DFT results

Compound	Case	Method	Remark	Result
amorphous InGaZnO4 (cooled at 270 K/ps)	O atom (bonded to 1 In and 2 Ga at 1.88 to 2.15 Å), defect-free, quenched sample 4	DFT (r2SCAN)	such values missed their lab check; a learned potential made the glass; the sign means little, as η is near 1	¹⁷O quadrupolar coupling constant C_Q 5.29 MHz; quadrupolar asymmetry 0.96
interstitial H near the interface of orthorhombic Hf0.5Zr0.5O2(100) on amorphous SiO2	2.7 Å into the amorphous SiO2 from interface 2, bonded to 1 O at charge +1, bonded to 1 Si + 1 Zr at charge -1	hybrid DFT (HSE06)	one site in one model; its depth differs with its charge; this method missed its lab check; includes rebonding	ΔQ (+1/-1) 10.1 amu^½ Å
splitting of chemisorbed AlBr3 into adsorbed AlBr2 and a bromine adatom on Al-terminated Al3Ta(110)	-	harmonic transition-state theory on r2SCAN+rVV10//rev-vdW-DF2	the same calculation in rev-vdW-DF2 missed its lab check on barriers	decadic logarithm of the forward rate coefficient in s⁻¹ at 200 °C 7.8; decadic logarithm of the forward rate coefficient in s⁻¹ at 300 °C 8.7; decadic logarithm of the forward rate coefficient in s⁻¹ at 400 °C 9.2; log10 of the reverse rate coefficient in s⁻¹ per surface site at 300 °C, for unit coverages of the reacting species 11.5; base-10 logarithm of the reactive sticking coefficient at 300 °C 0.0
aqueous cleavage of the Si-O bond of SiF2-O in the ring SiF2O(SiH2O)4 (a cluster model of SiO2) by F⁻	plus 3 explicit H2O, etchant conc. 1 M, proceeding associatively	ωB97M-V/SMD//B3LYP-D4	this method missed its lab check; in ωB97M-V/SMD it lies below a neighboring minimum, so is no barrier from that side	relative Gibbs energy of TS1 (Si-F formation, 25 °C, separated reactants taken as zero) 20.3 kJ mol⁻¹; G_rel of the 4th TS (Si–O bond-breaking step, 25 °C, separated reactants as reference) 15.7 kJ mol⁻¹
pair of neutral As and Ag atoms in vacuum	for the lowest-energy unrestricted determinant found	scalar-relativistic r2SCAN	-	net number of unpaired electrons at 1.5 Å 2; net number of unpaired electrons at 1.6 Å 2; net number of unpaired electrons at 1.8 Å 2; net number of unpaired electrons at 2 Å 2; net number of unpaired electrons at 2.2 Å 2
Cl substituting for Ni at the (111) twin boundary in MnP-type NiSi	0.88 solute atoms per nm²	DFT (r2SCAN)	not checked against measurements	minimum E_seg with respect to an equivalent bulk NiSi site (negative if bound) -1.81 eV
3C-silicon carbide	native Si interstitial (Si_i), 3C polytype, charge +1, spin 1/2, about Cs symmetry, nucleus: C with 4 Si at 1.80 to 1.89 Å, 4.01 Å from the atom with the most spin	hybrid DFT (HSE06)	this charge is never the stable one; the state is in doubt	isotropic ¹³C hyperfine coupling constant 23.5 MHz; ¹³C anisotropic hyperfine parameter b (A∥ = a + 2b) 1.34 MHz; integrated spin magnetization in the atom's Voronoi volume 0.014 electrons; s-projected spin magnetization within the atom's PAW sphere 0.003 electrons; N_p↑ − N_p↓ in the atom's PAW sphere 0.007 electrons
amorphous In-Ga-Zn oxide (In:Ga:Zn = 10:1:1)	In atom (bonded to 5 O; 2.50 Å from the defect) at an O vacancy (charge 0; the missing O was bonded to 3 In; nearest metals In at 1.3 Å, In at 1.9 Å, In at 2.5 Å, In at 3.6 Å and In at 3.6 Å)	DFT (r2SCAN)	not checked against measurements; a learned potential made the glass; includes a lasting rearrangement of the glass; with the core hole its sign may differ	initial-state In 1s binding energy relative to the average for indium in the defect-free film 0.00 eV; ΔE_B(In 1s, initial state) with respect to the same site in the defect-free cell 0.50 eV